At the LAK on r2SCAN geometries level, an O atom (bonded to 1 In and 3 Zn; 2.53 Å from the defect) (the lower in coupling of 2 such) at interstitial H (charge -1; as H on metal; nearest metals In at 1.9 Å, Zn at 1.9 Å, Zn at 2.4 Å, In at 2.5 Å and Ga at 3.2 Å) in amorphous mixed oxide of indium, gallium and zinc in the atomic proportions 5:1:6 (remark: such values missed their lab check; a learned potential made the glass; usually not the lowest form at this charge) shows a ¹⁷O quadrupolar coupling constant C_Q of -3.02 MHz. At the HSE06 on r2SCAN geometries level, an O atom (bonded to 2 In, 1 Ga and 1 Zn; 2.73 Å from the defect) at an O vacancy holding one H (charge -1; as H on metal; the missing O was bonded to 1 In and 2 Zn; nearest metals Zn at 1.9 Å, In at 2.2 Å, Zn at 2.4 Å, Ga at 3.0 Å and Zn at 3.5 Å) in InGaZnO4 in the amorphous phase (remark: such values missed their lab check; a learned potential made the glass; metals trap two of the electrons, and in HSE06 such forms are almost never as stable as charge +1) shows a ¹⁷O quadrupolar coupling constant C_Q of 2.45 MHz. At the LAK on r2SCAN geometries level, an O atom (bonded to 3 Ga at 1.86 to 1.89 Å) in Ga2O3 in the amorphous phase (defect-free, quenched sample 3) (remark: such values missed their lab check; a learned potential made the glass) shows a ¹⁷O quadrupolar coupling constant C_Q of 5.04 MHz. According to r2SCAN, an O atom (bonded to 1 In and 2 Ga; to 1 In, 1 Ga and 1 Zn without the defect; 2.31 Å from the defect) at an O vacancy (charge +2; the missing O was bonded to 1 In and 2 Ga; nearest metals Ga at 2.2 Å, In at 2.6 Å, Ga at 3.0 Å, Zn at 3.4 Å and In at 3.5 Å) in amorphous mixed oxide of indium, gallium and zinc in the atomic proportions 1:3:2 (remark: such values missed their lab check; a learned potential made the glass; includes a lasting rearrangement of the glass) has a ¹⁷O quadrupolar coupling constant C_Q of 5.46 MHz and an asymmetry parameter of the nuclear quadrupole interaction of 0.49. At the HSE06 on r2SCAN geometries level, an O atom (bonded to 1 In, 2 Ga and 1 Zn at 1.87 to 2.42 Å) in amorphous mixed oxide of indium, gallium and zinc in the atomic proportions 1:3:6 (defect-free, quenched sample 4) (remark: such values missed their lab check; a learned potential made the glass) shows a ¹⁷O quadrupolar coupling constant C_Q of 2.49 MHz. At the HSE06 on r2SCAN geometries level, an O atom (of a hydroxyl; neighbours Ga at 1.88 Å (which has 4 O), In at 2.13 Å (5 O); H at 0.972 Å; 0.97 Å from the defect) at interstitial H (charge -1; as a hydroxyl; nearest metals Ga at 2.3 Å, In at 2.7 Å, Ga at 2.9 Å, In at 2.9 Å and Ga at 2.9 Å) in amorphous mixed oxide of indium, gallium and zinc in the atomic proportions 2:2:1 (remark: such values missed their lab check; a learned potential made the glass; metals trap two of the electrons, and in HSE06 such forms are almost never as stable as charge +1; the sign means little, as η is near 1) shows a ¹⁷O quadrupolar coupling constant C_Q of 6.86 MHz and an asymmetry parameter of the nuclear quadrupole interaction of 0.77. According to r2SCAN with semicore states, an O atom (bonded to 2 In and 2 Ga at 1.88 to 2.44 Å) in amorphous mixed oxide of indium, gallium and zinc in the atomic proportions 4:2:3 (defect-free, quenched sample 5) (remark: such values missed their lab check; a learned potential made the glass) has a ¹⁷O quadrupolar coupling constant C_Q of 4.66 MHz. According to r2SCAN, an O atom (neighbours In at 2.09 Å (which has 5 O), In at 2.12 Å (5 O), In at 2.12 Å (5 O); 2.35 Å from the defect) at an O vacancy (charge 0; the missing O was bonded to 3 In and 1 Ga; nearest metals In at 1.7 Å, Ga at 1.7 Å, In at 2.6 Å, In at 2.8 Å and In at 3.5 Å) in amorphous mixed oxide of indium, gallium and zinc in the atomic proportions 3:1:1 (remark: such values missed their lab check; a learned potential made the glass) has a ¹⁷O quadrupolar coupling constant C_Q of 4.73 MHz and an asymmetry parameter of the nuclear quadrupole interaction of 0.55. According to HSE06 on r2SCAN geometries, an O atom (bonded to 3 Ga at 1.84 to 1.88 Å) (the higher in coupling of 2 such) in amorphous GaZnO_x (Ga/Zn = 5/1) (defect-free, quenched sample 1) (remark: such values missed their lab check; a learned potential made the glass) has a ¹⁷O quadrupolar coupling constant C_Q of 6.50 MHz. At the HSE06 on r2SCAN geometries level, an O atom (bonded to 4 Zn; to 3 Zn without the defect; 2.50 Å from the defect) at interstitial H (charge -1; as H on metal; nearest metals Zn at 1.7 Å, In at 1.9 Å, Zn at 2.5 Å, In at 2.9 Å and Zn at 3.2 Å) in amorphous mixed oxide of indium, gallium and zinc in the atomic proportions 1:1:4 (remark: such values missed their lab check; a learned potential made the glass; usually not the lowest form at this charge) shows a ¹⁷O quadrupolar coupling constant C_Q of 4.04 MHz. According to r2SCAN, an O atom (bonded to 1 In and 2 Ga; 2.61 Å from the defect) at an O vacancy holding one H (charge -1; as H on metal; the missing O was bonded to 1 In, 2 Ga and 1 Zn; nearest metals Ga at 1.8 Å, In at 2.0 Å, In at 2.2 Å, Zn at 2.5 Å and In at 3.2 Å) in amorphous mixed oxide of indium, gallium and zinc in the atomic proportions 1:2:1 (remark: such values missed their lab check; a learned potential made the glass; the structure isn't a minimum in HSE06; metals trap two of the electrons, and in HSE06 such forms are almost never as stable as charge +1) has a ¹⁷O quadrupolar coupling constant C_Q of 6.27 MHz and an asymmetry parameter of the nuclear quadrupole interaction of 0.13. According to r2SCAN with semicore states, an O atom (bonded to 4 In at 2.11 to 2.27 Å) in amorphous mixed oxide of indium, gallium and zinc in the atomic proportions 2:1:1 (defect-free, quenched sample 2) (remark: such values missed their lab check; a learned potential made the glass) has a ¹⁷O quadrupolar coupling constant C_Q of -2.44 MHz. According to r2SCAN with semicore states, an O atom (bonded to 4 In at 2.11 to 2.21 Å) (the higher in coupling of 2 such) in In2O3 in the amorphous phase (defect-free, quenched sample 2) (remark: such values missed their lab check; a learned potential made the glass) has a ¹⁷O quadrupolar coupling constant C_Q of 2.01 MHz. At the LAK on r2SCAN geometries level, an O atom (bonded to 2 In and 1 Ga; 1.77 Å from the defect) at interstitial H (charge +1; as a hydroxyl; nearest metals Ga at 2.4 Å, In at 2.6 Å, In at 2.6 Å, In at 2.9 Å and Ga at 3.2 Å) in amorphous mixed oxide of indium, gallium and zinc in the atomic proportions 4:1:1 (remark: such values missed their lab check; a learned potential made the glass) shows a ¹⁷O quadrupolar coupling constant C_Q of 3.24 MHz. At the r2SCAN level, an O atom (bonded to 2 In and 1 Ga at 1.89 to 2.11 Å) in amorphous In-Ga oxide (In:Ga = 3:1) (defect-free, quenched sample 4) (remark: such values missed their lab check; a learned potential made the glass) shows a ¹⁷O quadrupolar coupling constant C_Q of 4.84 MHz and an asymmetry parameter of the nuclear quadrupole interaction of 0.11.